DFT results

* Ac3MgIr [Cmcm]: r2SCAN+rVV10 volume per atom 37.0 Å³ per atom
* YMgReN4 [P4122]: HSEsol volume per atom 12.4 Å³ per atom
* Ca2Sc3Ge4 [Pnma]: r2SCAN shear modulus μ 42 GPa, E-modulus 105 GPa
* AuAlTe2 [Ibam]: r2SCAN+rVV10 net magnetization 0.00 Bohr magnetons per atom
* Th2N [P-3m1]: r2SCAN volume per atom 22.5 Å³ per atom
* Sr2Zr3O8 [C2/m], (100) surface: r2SCAN valence band maximum below the vacuum level 3.79 eV
* NaGdAu14Se16 (001) [C2/m]: r2SCAN+rVV10 surface energy per unit area 0.27 J m-2
* Mg3Ni2Al [Fd-3m]: r2SCAN net magnetization 0.00 Bohr magnetons per atom